We ran r²SCAN on nickel at the palladium position (6-fold site) in Pd7ZnAs2Te2 (space group C2/m, No. 12) (1 of 28 replaced) and found that its density of states within about 0.4 eV of the Fermi energy is 0.419 states/eV per atom.
When ordered Rh2Al1.5Ga0.5Ge (space group Cm, No. 8) is calculated with r²SCAN, the density of states within about 0.4 eV of the Fermi energy is 0.399 states/eV per atom and the energy of mixing ΔE_mix (reference states: Rh2Ga2Ge and Rh2Al2Ge, both in space group P-3m1) is -3.262 meV atom⁻¹.
We ran HISS on LaTi7Ni4 (space group Cm, No. 8) (two dopants in close proximity) and found that its density of states within about 0.4 eV of the Fermi energy is 0.619 states/eV per atom.
We ran GGA-PBEsol on aluminum at the tin position (next to 6 Pd and 3 Pt) in PdPtSn (space group P-62m, No. 189) (1 of 9 replaced) (remark: doubtful: it relaxed to a cell whose proportions differ from the given one's by over 8%) and found that its density of states within about 0.4 eV of the Fermi energy is 0.339 states/eV per atom.
We ran HSE on a neutral lanthanum-site vacancy in LaPtSb (space group P6_3mc, No. 186) (supercell size: 24 atoms) and found that its density of states within about 0.4 eV of the Fermi energy is 0.360 states/eV per atom.
When Fe6B2Si (space group Immm) is calculated with HSEsol, the density of states within about 0.4 eV of the Fermi energy is 0.310 states/eV per atom, the spin polarization around the Fermi energy is -31.82 % and the maximum atom-resolved spin moment is 2.905 μB.
When thallium at the lead position in Pb2TaRuO6 (space group R-3, No. 148) (1 of 6 replaced) is calculated with r2SCAN+rVV10, the density of states within about 0.4 eV of the Fermi energy is 0.267 states/eV per atom, the spin polarization around the Fermi energy is -93.30 %, the net spin magnetic moment per cell is 4 μB and the maximum atom-resolved spin moment is 0.919 μB.
We ran r2SCAN+SOC on Ba3AlSb2SO8 (space group Cm, No. 8) (middle dopant pair) and found that its density of states within about 0.4 eV of the Fermi energy is 0.090 states/eV per atom.
When Pd6Cu6In2Sn (space group C2/m, No. 12) is calculated with GGA-PBEsol, the density of states within about 0.4 eV of the Fermi energy is 0.384 states/eV per atom and the energy of mixing ΔE_mix (reference states: Pd2Cu2Sn and Pd2Cu2In, both in space group C2/m) is 0.571 meV atom⁻¹.
We ran HSEsol on Zr5BSn3 (space group P6_3/mcm, No. 193) and found that its density of states within about 0.4 eV of the Fermi energy is 0.505 states/eV per atom.
When a neutral La vacancy in La2Ir3PdSi4 (space group P-4m2) (30-atom cell) is calculated with r2SCAN-L, the density of states within about 0.4 eV of the Fermi energy is 0.606 states/eV per atom.
When Ti2MnTe6 (space group P-3m1) is calculated with r2SCAN+rVV10, the density of states within about 0.4 eV of the Fermi energy is 0.452 states/eV per atom, the spin polarization around the Fermi energy is 29.43 % and the maximum atom-resolved spin moment is 3.603 μB.
We ran GGA-PBEsol on manganese at the iron position in TaVFe4 (space group F-43m, No. 216) (1 of 16 replaced) (remark: doubtful) and found that its density of states within about 0.4 eV of the Fermi energy is 1.395 states/eV per atom, its spin polarization around the Fermi energy is -2.60 %, its net spin magnetic moment per cell is 9.512 μB and its maximum atom-resolved spin moment is 1.001 μB.
We ran GGA-PBEsol on IrPd3Ge2Si2 (space group Pm, No. 6) and found that its density of states within about 0.4 eV of the Fermi energy is 0.258 states/eV per atom, its Voigt–Reuss–Hill shear modulus is 69.77 GPa, its E_VRH is 184.2 GPa and its ν (Hill average) is 0.320.
We ran r2SCAN+D3(BJ) on chlorine at the selenium position (site 5 of 7) in ordered HfTaSe3.5Te0.5 (space group Pm, No. 6) (1 of 14 replaced) and found that its density of states within about 0.4 eV of the Fermi energy is 0.411 states/eV per atom.
We ran GGA-PBEsol on indium at the aluminum position (next to 2 Al and 6 Cu) in Ca2Cu7Al3 (space group P2/m, No. 10) (1 of 6 replaced) and found that its density of states within about 0.4 eV of the Fermi energy is 0.436 states/eV per atom.